formula, space group, theory, ΔHf [eV per atom]
orthorhombic CrAlO4, "Cmcm, No. 63", r²SCAN+U, -2.33